DFT results

Q: What does PBEsol on HSE06 geometries give for Be on Al's site next to Zr on Al's site in wurtzite AlN in P63mc (charge +1, spin 1/2, about C1 symmetry, nucleus: Al with 4 N at 1.87 to 1.89 Å, 1.88 Å from the atom with the most spin) (remark: the isotropic part lacks core polarization)?
A: The isotropic ²⁷Al hyperfine coupling a is -21.4 MHz and the axial ²⁷Al hyperfine coupling b (A∥ = a + 2b) is 0.89 MHz.

Q: What does DFT-HSE06 give for a Hf$_{Al}$-Hf$_{Al}$ pair in corundum (alumina) (charge -1, spin 1/2, about Ci symmetry, nucleus: Al with 6 O at 1.85 to 1.99 Å, 3.57 Å from the atom with the most spin, mean of 2 alike) (remark: the isotropic part lacks core polarization)?
A: The isotropic ²⁷Al hyperfine coupling a is 9.13 MHz and the axial ²⁷Al hyperfine coupling b (A∥ = a + 2b) is 0.58 MHz.